Calculated properties

crystal & case & method & remark & result \\
\hline
Pca2_1 ZrO$_{2}$ (010) slab in vacuum (6 cation layers) & polar axis c, with 3 H2O taken up on each face per 27 Å² cell & LDA on r²SCAN+rVV10 geometries & the same calculation in r2SCAN+rVV10 missed its lab check; the bare film is only metastable & energy change from the bare film (per H2O taken up, negative if favorable) -1.646 eV \\
a free-standing (001) film of 6 cation layers cut from polar orthorhombic (Pca21) Hf0.5Zr0.5O2 & polar axis c, Hf and Zr in alternate planes, with 1 NH3 taken up on each face per 26 Å² cell, faces named by its polarization as cut & HSE06 on r²SCAN+rVV10 geometries & not checked against measurements; the film left that phase as it relaxed, and what it became depends on the search; rough, as the bare film leaves this phase & energy change from the bare film (per NH3 taken up, negative if favorable) -0.816 eV \\